First-principles data

transition-state theory on r2SCAN+rVV10 (no better than guessing on published processes) predicts that the initial uptake of bis(tert-butylimido)bis(dimethylamido)molybdenum after the inhibitor 3-hexyne (100 Pa; a full layer wherever it stays) on bare TiN(100) versus amorphous SiO2 with 4.1 OH per nm² (precursor at 10 Pa) (remark: this method missed its lab check on sticking probabilities; first steps on ideal surfaces, not a film's selectivity; one patch of a glass that a learned potential made; the slab has a lower form; this approach missed its lab check on selectivity; uptake on SiO2 may be too high; uptake on TiN(100) is rough) has a decimal log of the ratio of uptake rates on TiN(100) and on SiO$_2$ at 150 °C of -28.6.